Compound, System, Method, Remark, Result
bare (0001) face of ruthenium, "reaction Ru(tmm)(CO)3 → Ru(tmm)(CO)2* + CO* (Ru(tmm)(CO)3 = tricarbonyl(trimethylenemethane)ruthenium) at a full inhibitor layer of benzotriazole (bound by benzotriazole → C6H5N3*; 1.9 per nm²), less one molecule per cell,, 1.57 nm² cell, gas at 10 Pa", transition-state theory on rev-vdW-DF2//r2SCAN+rVV10, "not checked against measurements; the product can fall back, so it assumes a further step that takes 1 s; with estimated vibrations", "log₁₀ of the net reaction rate per surface site (s⁻¹) at 150 °C, side reactions ignored 3.1; log₁₀ of the net reaction rate per surface site (s⁻¹) at 250 °C, side reactions ignored 2.5; log₁₀ of the net reaction rate per surface site (s⁻¹) at 350 °C, side reactions ignored 2.1"
"m-ZrO2(-111), initially bare, θ(HF) = 5.3 nm⁻²", 1.33 nm² cell, r2SCAN+rVV10, "a rebuilt layer, which a real surface needn't reach; from a provisional projection", "⟨ICOHP⟩ of intact O–Zr back bonds, before modification, surface O sites taking up 2 added H -6.44 eV; mean ICOHP of the intact O–Zr back bonds after modification, for surface O bonded to 2 added H -3.00 eV"